First-principles data

Q: What does r2SCAN give for a Zn atom (bonded to 3 O and 1 H; to 4 O without the defect; 1.71 Å from the defect) at an O vacancy holding one H (charge +1; as H on metal; the missing O was bonded to 4 Zn; nearest metals Zn at 1.7 Å, Zn at 1.9 Å, Zn at 2.1 Å, Zn at 2.4 Å and Zn at 3.4 Å) in amorphous gallium zinc oxide with an atomic Ga:Zn ratio of 1:2 (remark: not checked against measurements; a learned potential made the glass; without the cell's charged background, about 0.2 eV higher per unit of positive charge; with the core hole its sign may differ)?
A: The initial-state Zn 1s core-level shift (CLS) from the mean Zn binding energy in the defect-free film is 0.56 eV and the initial-state Zn 1s core-level binding energy shift relative to the same atom in the defect-free structure is 0.66 eV.

Q: What does r2SCAN+rVV10 give for NO on the (111) face of fluorinated bixbyite Y2O3 with 3.1 bridging F/nm² (coverage 0.52 per nm², intact)?
A: The shortest bond from adsorbate N to surface Y is 2.78 Å and the largest change in N-O bond length on adsorption is 0.009 Å.

Task: estimate the r2SCAN result for P on Si's site with added H near the interface of nitrided SiO2 on 4H-SiC(11-20) (2.2 Å into the 4H-SiC from interface 1) (remark: one site in one model; its depth differs with its charge; this method missed its lab check).
Answer: d(N-H), q = +2 1.031 Å, harmonic wavenumber of the N-H stretching vibration for charge state +2 3298 1/cm, anharmonic N–H stretching frequency, charge state +2 3137 1/cm, N-D stretch frequency in the harmonic approximation, charge state +2 2410 1/cm and anharmonic N-deuterium stretching vibrational frequency in the +2 charge state 2323 1/cm

Q: What does optB88-vdW//rev-vdW-DF2 give for the decomposition of surface-bound SiH2F2 to surface-bound SiHF2 and H on Si-terminated ZrSi2(021) (c < a < b) (remark: not checked against measurements)?
A: The surface reaction energy ΔE, each adsorbate in its own cell is -1.05 eV.

Task: estimate the ωB97M-V/SMD//B3LYP-D4 result for the aqueous cleavage of the Si-C bond of Si(OH)2-CH2 in the ring Si(OH)2CH2(SiH2CH2) (a cluster model of SiC or SiCO) by water (3 further explicit waters, in pure water, direct path with no adduct) (remark: this method missed its lab check).
Answer: relative Gibbs energy of the pre-reactive complex (25 °C, separated reactants as zero) 14.6 kJ/mol, TS free energy vs. isolated reactants (Si-O made, Si-C broken, 4 H transfers) at 25 °C 123.2 kJ/mol and product-complex free energy at 25 °C, referenced to the free reactants -147.1 kJ/mol

Q: What does ωB97M-V/SMD//B3LYP-D4 give for the breaking of the zinc–oxygen bond by aqueous HF2⁻ in the Zn(OH)(H2O)2–OIn(OH)2(H2O) cluster model of indium, gallium, zinc or tin oxide (for example IGZO or ITO) (3 further explicit waters, etchant at 1 mol/L, a path on which the metal first binds the new group) (remark: this method missed its lab check; the change with temperature is unreliable; the metal has fewer neighbors than in many solids, so may react far more easily than its film; the metal may hold too few waters; ωB97M-V's barriers on metals are below measured ones; forms with a further bridge, which can be much lower, were left out)?
A: The overall free-energy barrier ΔG‡ (80 °C, largest climb from the reactants or any earlier minimum, even an off-pathway one) is 31.1 kJ/mol and the decadic logarithm of the Eyring–Polanyi rate per bond in s⁻¹ at 80 °C with etchant at 1 mol dm⁻³ is 8.3.

Task: estimate the HSE06 result for a scandium-on-zirconium substitution paired with hydrogen at an interstitial site in monoclinic O2Zr (space group No. 14) (in its lowest form at each charge) (remark: the pair may not be bound; it may have changed its form; not checked against measurements).
Answer: formation energy at -2% (001) biaxial strain relative to the unstrained crystal, charge state -2, Fermi level at the valence band maximum 278 meV

Q: What does r2SCAN+rVV10 give for a surface Ir atom (bonded to 9 Ir, and to Cl of the adsorbate; 0.1 Å above the adsorbate-free surface's top heavy atom; one of 2 alike) beside intact adsorbed WOCl4 on pristine Ir(111) (coverage 0.98 per nm²) (remark: partly dissociated, with a bond stretched by over 18%; at best metastable, as a reacted form is lower)?
A: The lower end of the Ir–Ir bond-length range is 2.68 Å, the maximum Ir–Ir bond length is 2.79 Å and the Ir–Cl bond length to the adsorbate is 2.40 Å.

Q: What does TASK on r2SCAN geometries give for Si3Ge (P-4m2) at a substitutional Tl doping level of 1.5×10²¹/cm³ (4.17% of Si positions) (ordered alloy, periodic array of neutral dopants, site beside 2 Si and 2 Ge, at the undoped r2SCAN lattice, site symmetry mm2, no spin-orbit coupling) (remark: not checked against measurements; another form is close in energy, and other methods may prefer it)?
A: The E_VBM − E_F (pristine host, rigid bands, equal hole concentration) is 0.479 eV and the D(E_F) for rigid bands of the pure host at matched hole density is 5.3e+21 per eV per cm³.

Q: What does DD-r2SCAN give for Mo on Si's site in 3C-SiC (space group F-43m) (net spin 0 μB at charge +2 and 1 μB at charge +1) (remark: such values missed their lab check)?
A: The E_em for electron capture at q = +2 (vertical, if radiative) is 1.54 eV, the vertical photoionisation energy for electron release from charge state +1 is 2.21 eV, the vertical emission energy for recombination of a valence band hole with the defect in charge state +1 is 0.39 eV and the vertical excitation energy from the VBM to the defect level, initial charge state +2 is 1.06 eV.

Q: What does r2SCAN on HSE06 geometries give for a manganese-on-gallium substitution paired with a gallium vacancy in wurtzite GaN (charge -3, spin 2, about Cs symmetry, nucleus: N with 1 Mn at 1.83 Å and 2 Ga at 1.87 Å, 1.83 Å from the atom with the most spin) (remark: may be spin-contaminated; in a test radical the isotropic part was over 25% off the all-electron value)?
A: The ¹⁴N Fermi contact hyperfine constant is -0.49 MHz and the nitrogen-14 anisotropic hyperfine parameter (A∥ − a)/2 is -3.71 MHz.

Task: estimate the r2SCAN+rVV10 result for a substrate-free Hf0.5Zr0.5O2 film 8 cation layers thick, cut parallel to the (011) plane of the monoclinic P21/c crystal (Hf and Zr in alternate planes, with 1 × (3 O replaced by 2 N) on each face per 38 Å² cell) (remark: not checked against measurements).
Answer: d_1,2 (cation layers numbered from the higher-E_vac surface) 1.375 Å, d_2,3 (cation layers numbered from the higher-E_vac surface) 2.134 Å, d_3,4 (cation layers numbered from the higher-E_vac surface) 1.536 Å, d_4,5 (cation layers numbered from the higher-E_vac surface) 2.154 Å, d_5,6 (cation layers numbered from the higher-E_vac surface) 1.539 Å and d_6,7 (cation layers numbered from the higher-E_vac surface) 2.127 Å

Task: estimate the HSE06 on r2SCAN geometries result for an O atom (bonded to 2 In and 2 Ga at 1.85 to 2.25 Å) in amorphous indium gallium oxide with an atomic In:Ga ratio of 1:2 (defect-free, quenched sample 4) (remark: such values missed their lab check; a learned potential made the glass).
Answer: electric quadrupole coupling constant C_Q of the O-17 nucleus 2.17 MHz

Task: estimate the r2SCAN result for a silicon-on-zinc substitution paired with a zinc vacancy in wurtzite OZn (charge 0, C1 symmetry, local vibrational mode: the 2nd highest of 5 found about its light atoms, mainly a stretch of O-Si) (remark: its lab check passed, but had no case like this; further local modes may be missing).
Answer: harmonic wavenumber 815 1/cm, harmonic vibrational frequency with silicon-30 substituted for the defect's silicon-28 atom 803 1/cm and harmonic frequency ω with an O atom 1.67 Å away from the defect's Si labeled as ¹⁸O instead of ¹⁶O 801 1/cm

Task: estimate the r2SCAN result for wurtzite GaN co-doped with Be (4.17% of cation sites) and Sn (4.17% of cation sites) (stress-free, one quasi-random Ga44Be2Sn2N48 cell, uniform polarization reversal through the layered hexagonal structure) (remark: the same calculation in r2SCAN+rVV10 missed its lab check; real films switch at far lower fields).
Answer: intrinsic switching field from the maximum slope of the energy path, forward 36.0 MV/cm and intrinsic E_c from the steepest slope of the path (backward) 35.8 MV/cm

Q: What does HSE06 at r2SCAN's lattice give for a nitrogen-on-oxygen substitution paired with a tantalum-on-hafnium substitution in ferroelectric orthorhombic HfO2 (charge +1, at a 3-fold site of O, C1 symmetry)?
A: The N–Ta bond length at the defect is 1.999 Å.